C5H5ClIAs [P21/m], at 3 GPa / HSE06+D3(BJ) / mean atomic volume 13 Å³/atom
trigonal BaLuP₂O₈ [P3̄m1], +1% biaxial strain in the (0001) plane / PET-OMAD-S (machine-learned potential) / mean atomic volume 16 Å³/atom